Computed values

Compound	Space group	Case	Functional	Remark	Result
ScPd6Sb	P4/mmm	-	HSE06 hybrid DFT	-	computed energy band gap 0.00 eV
Ca2Zn	I4/mcm	-	DFT (PBEsol)	-	computed energy band gap 0.00 eV
ordered Ga0.5Al0.5P	Pmn2_1	-	DFT (PBEsol)	-	mean atomic volume 20.3 Å³ per atom
Mg2PdNi	P4/mmm	-	DFT (PBEsol)	without LO-TO splitting	highest Γ-point phonon frequency 330 cm^-1
InAl4P3Bi2	R3m	on the lattice of InAl4P3Sb2	r2SCAN meta-GGA	-	computed energy band gap 0.21 eV
AlBN2	R3m	+2% biaxial strain in the (0001) plane	PET-MAD-S 1.6 (machine-learned potential)	-	mean atomic volume 8.4 Å³ per atom
Ga3P2As	I-4m2	-2% biaxial strain in the (001) plane	DFT (PBEsol)	without LO-TO splitting	highest Γ-point phonon frequency 375 cm^-1
LiFeO2	P2/c	-	r²SCANh	-	computed energy band gap 2.83 eV
RbAuS2	Pmmm	on the lattice of KAuS2	DFT (PBEsol)	-	lowest zone-centre optic mode frequency (negative when imaginary) 75.92 cm^-1
ZrGe	Cmcm	-	DFT (PBEsol)	-	lowest zone-centre optic mode frequency (negative when imaginary) 102.4 cm^-1
NiBi2	C2/m	-	SG4	-	mean atomic volume 22.8 Å³ per atom
HfTa2NbC4	Pmm2	-	PET-OMAD-S (machine-learned potential)	-	mean atomic volume 11.2 Å³ per atom
Sc3ZnIn3Si2	P-62m	-	r2SCAN meta-GGA	-	e-ph resistivity at 300 K (I ∥ ab) 55.95 micro-ohm cm; phonon-limited resistivity along the c axis at 300 K 67.71 micro-ohm cm; total EPC strength λ 0.540; electron mean free path λ (300 K) 3.687 nm
NbMo3Se2Te6	P3m1	-	r²SCAN+rVV10	-	N(E) within ~0.4 eV of E_F 0.215 states/eV per atom; spin polarization near the Fermi level -14.44 %; largest single-site spin moment (m_max) 0.543 μB
Mg2PdGa3	Pmm2	-	HSE06 hybrid DFT	doubtful: the k-mesh, or the interpolation on it, may be too coarse	N(E) within ~0.2 eV of E_F 0.323 states/eV per atom
TaV3In2C2	P3m1	-	MS0	-	mean atomic volume 13.8 Å³ per atom